Simulation summary

Ti35N36 (space group P3m1) by PBEsol → formation energy per atom -1.87 eV per atom
tetragonal InBeMgCuTe₄ (space group #82) by r2SCAN+rVV10 → formation energy per atom -0.51 eV per atom
cubic Bi₂₅BO₄₀ (space group #195) by r2SCAN → formation energy per atom -1.29 eV per atom
orthorhombic NbSrO₃ (space group #63) by r2SCAN → formation energy per atom -3.01 eV per atom
orthorhombic NiReSiP (space group #31) by r2SCAN → formation energy per atom -0.46 eV per atom
tetragonal CuScRb₂P₂ (space group #115) by r2SCAN+rVV10 → formation energy per atom -0.79 eV per atom
hexagonal Al₂₆YbB₅₄ (space group #191) by PBEsol → formation energy per atom -0.09 eV per atom
monoclinic VBO₄ (space group #15) by r2SCAN → formation energy per atom -2.48 eV per atom
rhombohedral DyRbSe₂ (space group #166) by r2SCAN+rVV10 → formation energy per atom -2.04 eV per atom
monoclinic IrGd₂Te (space group #11) by r2SCAN+rVV10 → formation energy per atom -1.15 eV per atom
tetragonal Al₂ZnGeP₄ (space group #82) by r2SCAN → formation energy per atom -0.50 eV per atom
LaCu16Ga8Al7Te32 (space group P1), no spin by HSEsol → formation energy per atom -0.47 eV per atom
cubic OsTaHf₂ (space group #225) by r2SCAN → formation energy per atom -0.18 eV per atom
orthorhombic InYSe₃ (space group #36) by r2SCAN+rVV10 → formation energy per atom -1.41 eV per atom
GaAlIr2Te8 (space group P2/m) by r2SCAN+rVV10 → formation energy per atom -0.29 eV per atom
Ni7RhAs7Se8S (space group P1) by r2SCAN → formation energy per atom -0.35 eV per atom
Li2CuSbSe4 (space group I-42m) by PBEsol → formation energy per atom -0.52 eV per atom
CuAl2PN4 (space group Pmc21) by r2SCAN → formation energy per atom -1.00 eV per atom
rhombohedral In₃AsSe₃ (space group #160) by r2SCAN+rVV10 → formation energy per atom -0.58 eV per atom
Ti3Al7 (space group P-4m2) by r2SCAN → formation energy per atom -0.45 eV per atom
rhombohedral Al₆MgCs₄F₂₄ (space group #166) by r2SCAN+rVV10 → formation energy per atom -3.75 eV per atom
trigonal CrBi₁₆GdGe₁₄Te₄₈ (space group #157) by r2SCAN+rVV10 → formation energy per atom -0.22 eV per atom
half-Heusler PdZrGe by r2SCAN+rVV10 → formation energy per atom -0.86 eV per atom
CsTa25Te6Se4 (space group P4) by r2SCAN+rVV10 → formation energy per atom -0.32 eV per atom